Crystal & Space group & Theory & Result \\
\hline
intermetallic Mg₃Ag & P6₃/mmc & r2SCAN meta-GGA & net magnetic moment μ 0.0 Bohr magnetons per atom \\
Cs2SrCeCl6 & R-3m & r2SCAN meta-GGA & largest site-resolved magnetic moment 1.53 Bohr magnetons; net magnetization 0.06 T; magnitude of the spin polarization at the Fermi level 94 %; energy of the lowest non-ferromagnetic order relative to the ferromagnetic state 13 meV per magnetic atom \\
C1 N1 Th1 & C2/c & r2SCAN meta-GGA & cell volume per atom 17 Å³ per atom \\
silver ruthenium tantalum oxide Ag₂RuTaO₆ & P2₁/c & r2SCAN meta-GGA & largest site-resolved magnetic moment 1.32 Bohr magnetons; net magnetization 0.00 T; magnitude of the spin polarization at the Fermi level 0.0 %; energy of the lowest non-ferromagnetic order relative to the ferromagnetic state -122 meV per magnetic atom \\
TiMnGa & Imma & r2SCAN meta-GGA & net magnetic moment μ 0.6 Bohr magnetons per atom \\
Al1 C2 Li1 Si1 & P3m1 & r2SCAN meta-GGA & B0 111 GPa \\
Hf4Ta2O13 & P1 & HSE06 hybrid DFT & theoretical minimum direct band gap 5.12 eV; theoretical density 10.68 g/cm³ \\
Cl2 O1 S1 & C2 & r2SCAN+D4 & theoretical density 2.07 g/cm³; E_hull (compound itself excluded from the hull) 195 meV per atom \\
As2 B2 Hf8 Te5 & R-3m & r2SCAN+rVV10 & formation energy per atom -0.9 eV per atom \\
Ag1 Ge1 S7 Y3 & P6₃ & HSE06 hybrid DFT & theoretical band gap 2.9 eV \\
cesium gadolinium gallium selenide Cs₂GdGaSe₄ & Fddd & r2SCAN+rVV10 & largest site-resolved magnetic moment 6.99 Bohr magnetons; net magnetization 0.19 T; energy of the lowest non-ferromagnetic order relative to the ferromagnetic state 0.0 meV per magnetic atom \\
intermetallic IrAu₃Be₂ & P4/mmm & r2SCAN meta-GGA & net magnetic moment μ 0.0 Bohr magnetons per atom \\